First-principles data

According to r²SCAN+rVV10, the removal of one surface atom as H2O(g) on initially bare α-quartz SiO2(0001), closed by siloxane bridges, after adsorbing 1.4 HF per nm² (1.44 nm² cell) (remark: not checked against measurements; a rebuilt layer, which a real surface needn't reach; an upper bound) has an E_removal (easiest site found, any ligands from the surface) of 5.18 eV.
At the RPBE//r²SCAN+rVV10 level, the removal of one surface atom as CuO(g) on initially bare Cu(100), after adsorbing 15.8 O per nm² (1.01 nm² cell) (remark: not checked against measurements; a rebuilt layer, which a real surface needn't reach; an upper bound; its electronic state is in doubt; r2SCAN+rVV10's magnetism here may be an artefact) shows an E_removal (easiest site found, any ligands from the surface) of 3.21 eV.
At the rev-vdW-DF2//r²SCAN+rVV10 level, the removal of one surface atom as SiO(g) on Si0.5Ge0.5(100)-(2×1) precovered with 1 ML Cl (one per dimer atom), after adsorptive uptake of 3.3 O/nm² (surface unit cell of 1.23 nm²) (remark: not checked against measurements; a rebuilt layer, which a real surface needn't reach; an upper bound; one random arrangement of the alloy) shows an E_removal (easiest site found, any ligands from the surface) of 3.72 eV.
At the RPBE//r²SCAN+rVV10 level, the removal of one surface atom as H2S(g) on monolayer MoS2, after adsorbing 8.6 H per nm² (1.40 nm² cell) (remark: not checked against measurements; a rebuilt layer, which a real surface needn't reach; an upper bound) shows an E_removal (easiest site found, any ligands from the surface) of -1.20 eV.
According to r²SCAN+rVV10, the removal of one surface atom as AlF3(g) on initially bare AlN(10-10), after adsorbing 6.5 HF per nm² (0.93 nm² cell) (remark: not checked against measurements; an upper bound) has an E_removal (easiest site found, any ligands from the surface) of 7.86 eV.
At the rev-vdW-DF2//r²SCAN+rVV10 level, the removal of one surface atom as SiH4(g) on H-covered Si(111) at 7.8 H atoms/nm², starting from the clean (2×2) reconstruction with adatoms and rest atoms (surface unit cell of 1.53 nm²) (remark: not checked against measurements; a rebuilt layer, which a real surface needn't reach; an upper bound) shows an E_removal (easiest site found, any ligands from the surface) of 3.35 eV.
According to rev-vdW-DF2//r²SCAN+rVV10, the removal of one surface atom as TiBr4(g) on initially bare anatase TiO2(101) surface at an adsorbed HBr coverage of 7.8 nm⁻² (surface unit cell of 1.16 nm²) (remark: not checked against measurements; a rebuilt layer, which a real surface needn't reach; an upper bound) has an E_removal (easiest site found, any ligands from the surface) of 2.79 eV.
At the HSE06//r²SCAN+rVV10 level, the removal of one surface atom as H2O(g) on hydroxylated (-111) surface of monoclinic HfO2 (2.3 μ1-OH and 2.3 bridging OH per nm²) with 1.5 HF per nm² adsorbed (surface unit cell of 1.31 nm²) (remark: not checked against measurements; an upper bound) shows an E_removal (easiest site found, any ligands from the surface) of 0.98 eV.
At the r²SCAN+rVV10 level, the removal of one surface atom as ZrCl4(g) on hydroxylated monoclinic ZrO2(-111), with 4.5 bridging OH per nm², after adsorbing 6.0 HCl per nm² (1.33 nm² cell) (remark: not checked against measurements; a rebuilt layer, which a real surface needn't reach; an upper bound) shows an E_removal (easiest site found, any ligands from the surface) of 5.35 eV.
According to r²SCAN+rVV10, the removal of one surface atom as CO(g) on initially clean diamond(100)-(2×1) with symmetric dimers after adsorption of 15.8 O atoms per nm² (surface unit cell of 1.01 nm²) (remark: not checked against measurements; a rebuilt layer, which a real surface needn't reach; an upper bound; r2SCAN+rVV10's magnetism here may be an artefact) has an E_removal (easiest site found, any ligands from the surface) of 3.02 eV.
At the RPBE//r²SCAN+rVV10 level, the removal of one surface atom as GeH(g) on germanium (100) surface, initially bare with p(2×2) buckled dimers, with 6.3 × 10¹⁴ H atoms/cm² adsorbed (surface unit cell of 1.28 nm²) (remark: not checked against measurements; an upper bound) shows an E_removal (easiest site found, any ligands from the surface) of 4.48 eV.
At the rev-vdW-DF2//r²SCAN+rVV10 level, the removal of one surface atom as AlH(g) on H adsorbed on clean Al(111), coverage 21.8 nm⁻² (surface unit cell of 0.83 nm²) (remark: not checked against measurements; a rebuilt layer, which a real surface needn't reach; an upper bound) shows an E_removal (easiest site found, any ligands from the surface) of 3.12 eV.
According to r²SCAN+rVV10, the removal of one surface atom as ZnBr2(g) on initially clean wurtzite ZnO(10-10) surface after adsorption of 1.5 HBr molecules per nm² (surface unit cell of 1.34 nm²) (remark: not checked against measurements; an upper bound) has an E_removal (easiest site found, any ligands from the surface) of 4.56 eV.
At the rev-vdW-DF2//r²SCAN+rVV10 level, the removal of one surface atom as H2O(g) on initially bare amorphous InGaZnO4, after adsorbing 7.7 HCl per nm² (1.16 nm² cell) (remark: not checked against measurements; a rebuilt layer, which a real surface needn't reach; an upper bound; one patch of a glass that a learned potential made) shows an E_removal (easiest site found, any ligands from the surface) of 1.60 eV.
At the RPBE//r²SCAN+rVV10 level, the removal of one surface atom as Pt(g) on initially bare Pt(111), after adsorbing 1.2 I per nm² (0.80 nm² cell) (remark: not checked against measurements; an upper bound; r2SCAN+rVV10's magnetism here may be an artefact) shows an E_removal (easiest site found, any ligands from the surface) of 5.57 eV.
At the RPBE//r²SCAN+rVV10 level, the removal of one surface atom as AlCl3(g) on NiAl(110) surface carrying 4.3 adsorbed chlorine atoms per nm², with no adsorbates beforehand (surface unit cell of 0.92 nm²) (remark: not checked against measurements; an upper bound) shows an E_removal (easiest site found, any ligands from the surface) of 0.61 eV.